First-principles data

LAK run on Ba2 Cd1 Ge1 O5 in Pmm2 finished: average DOS within approximately ±0.2 eV of the Fermi level = 0.147 states/eV per atom